{"compound": "loss of one H atom from adsorbed CH₂C(O)CCO to the Ir(211) surface, leaving CHC(O)CCO* and H*", "method": "rev-vdW-DF2", "remark": "this method missed its lab check", "reaction barrier measured from the adsorbed reactant [eV]": 0.64}
{"compound": "α-quartz SiO₂", "space_group": "P3₂21", "system": "P_O defect, charge state -1", "method": "DFT-r2SCAN", "Si Bader charge (one atom, 3.4 Å from the defect center) [e]": 3.22, "O Bader charge (one atom, 3.5 Å from the defect center) [e]": -1.62}
{"compound": "missing aluminum atom on the D022 Al₃Hf(112) surface terminated by aluminum", "system": "topmost atoms moved to the most favorable positions found, as-cut periodicity retained", "method": "DFT-r2SCAN", "remark": "not checked against measurements; its lowest form is Hf vacancy plus Hf on Al's site", "effective formation energy E_f,eff at T = 300 °C, referenced to the stoichiometric bulk [eV]": 1.05}
{"compound": "Al replacing Ni at an asymmetric grain boundary of CsCl-type NiAl (Σ = 75, boundary planes (3 -4 0) and (2 -11 10), misorientation angle 52.2°)", "system": "energetically preferred among the arrangements tried, N_antisite/A = 3.25 nm⁻²", "method": "RPBE", "remark": "not checked against measurements", "mean E_seg per antisite atom (vs. substitutional site in bulk NiAl, negative = bound) [eV]": -1.27}
{"compound": "N on O's site in amorphous In-Zn oxide (In:Zn = 5:1)", "system": "at an O site originally bonded to In at 2.09 Å, In at 2.14 Å, In at 2.19 Å, Fermi level at the conduction band minimum, against ½N2 and ½O2", "method": "DFT-HSE06", "remark": "a learned potential made the glass; not checked against measurements, and a related check on crystals missed; one site in one model", "energy of formation for charge state +1 [eV]": 4.42, "energy of formation for charge state -1 [eV]": 4.77}
{"compound": "gaseous Hf(OC6H5)(CH3O)2Cp", "method": "ωB97X-D3(BJ)", "μ_tot [D]": 2.52}
{"compound": "Σ5 (210)[001] symmetric tilt CSL boundary in L1₂ Al₃Sc with Al substituted by Mn", "system": "1.12 nm² per solute atom", "method": "DFT-PBEsol", "remark": "not checked against measurements", "Rice-Wang change in work of separation per solute atom, solute left in its as-cleaved position (negative if embrittling) [eV]": 1.51}
{"compound": "Si₄O₅N₂/Si(001) interface", "system": "Si dangling bond (backed by three Si, a model of the Pb1 centre) near the interface, 1.0 Å into the Si from interface 2, total charge 0, reaction: among the atoms of Si-F + H2O, a step that breaks Si-F and Si-O and forms Si-O and Si-F", "method": "DFT-HSE06", "remark": "one path at one site in one model; a more direct path may be much lower; not checked against measurements", "barrier for the forward reaction [eV]": 2.42, "reverse activation energy [eV]": 1.57}
{"compound": "0.25 ML O(hcp)/Ru(0001)-(2×2)", "system": "surface Ru atom (bonded to O and 9 Ru, and to N of the adsorbate; 1.1 Å below the adsorbate-free surface's top heavy atom; one of 2 alike) beside adsorbed atomic N, θ = 0.99 nm⁻²", "method": "r²SCAN+rVV10", "bonded Ru–O distance [angstrom]": 2.04, "d_min(Ru–Ru) [angstrom]": 2.61, "length of the longest ruthenium–ruthenium bond [angstrom]": 2.85, "r(Ru_surf–N_ads) [angstrom]": 1.94}
{"compound": "missing O atom near the interface of amorphous Al₂O₃ with amorphous InGaZn₄O₇", "system": "3.8 Å deep in the a-InGaZn₄O₇ layer measured from interface 2, bonded to 1 Ga, 1 In and 1 Zn", "method": "DFT-HSE06", "remark": "one site in one model; a metastable level; the glass itself may hold the carrier; the defect moves or rebonds away from this site; a nearby site is lower; a lower state of another sort isn't counted; not converged with the cell's size; a lower structure may be missing; this method missed its lab check; includes rebonding", "unrelaxed trap level (+1 → +2, initial-state geometry) above the valence band top of amorphous InGaZn₄O₇ [eV]": 0.68, "1D configuration coordinate offset ΔQ, charge states +2/+1 [amu^½ Å]": 23.6}
{"compound": "gas-phase dissociative ionization e⁻ + GaCl(NEtMe) → Ga(NEtMe)⁺ + Cl + 2 e⁻", "method": "B2GP-PLYP-D3(BJ)//ωB97X-D3(BJ)", "remark": "not checked against measurements", "thermodynamic threshold energy at 0 K [eV]": 9.81}
{"compound": "I atom loss from gaseous PO₂I to form PO₂", "method": "B2GP-PLYP-D3(BJ)//ωB97X-D3(BJ)", "remark": "not checked against measurements", "BDE(0 K) [eV]": 2.15}